DFT results

RPBE//r2SCAN+rVV10 run on Cu(110) slab, initially bare, with Br surface coverage of 2.8 atoms per square nanometre, removal of one surface atom as CuBr2(g), 0.72 nm² supercell (remark: not checked against measurements; an upper bound) finished: removal energy of the most easily removed site found, with surface species providing any ligands = 3.15 eV
r2SCAN ΔSCF on r2SCAN+rVV10 geometries run on clean Si₀.₅Ge₀.₅(100)-p(2×2) with buckled dimers, Cl atom (bonded to Si of the surface) of reacted SiHCl3 (split into Cl2HSi (on Ge) and Cl (on Si)), adsorbate coverage of 0.82 per nm² (remark: not checked against measurements; one random arrangement of the alloy; other products may be lower) finished: Cl 2p3/2 XPS chemical shift referenced to the Cl atom bonded to Si in the free SiHCl₃ molecule = -2.68 eV, initial-state contribution to the chlorine 2p3/2 chemical shift from chlorine bonded to silicon in SiHCl₃ vapour = -0.40 eV, final-state component ΔE_final of the Cl 2p3/2 shift from Cl bonded to Si in SiHCl₃ gas = -2.28 eV
RPBE ΔSCF on r2SCAN+rVV10 geometries run on Mo(110)-(2×1)-O (θ = 1/2, 3-fold hollow sites), O atom (bonded to C, and to 2 Mo of the surface) of intact adsorbed HCOOH, adsorbate coverage of 0.89 per nm² (remark: not checked against measurements; at best metastable, as a reacted form is lower) finished: ΔBE(O 1s) vs. O bonded to C in HCOOH(g) (adsorbate-free surface work function Φ added) = -1.13 eV
r2SCAN run on 2H-AlN, Zn–O defect pair (Zn_{Al}–O_{N}), most stable configuration of each charge state (remark: not checked against measurements) finished: trace of the relaxation volume tensor for q = +1, E_F at the VBM = 2.4 Å³, charge-state +1 relaxation volume, Fermi level pinned to the conduction band edge = 9.2 Å³, strain derivative of the defect formation energy, dE_f/dε, for biaxial tension in the (001) plane, q = +1, E_F at the VBM = -21 meV/%, strain derivative of the defect formation energy for uniaxial stress along [100] (tensile strain positive), charge state +1, E_F at the VBM, minimum over defect orientations = -9 meV/%, strain coefficient of the formation energy (tension positive) for uniaxial loading along [100] with free lateral relaxation, most positive over orientations, charge +1, Fermi level at E_V = -7 meV/%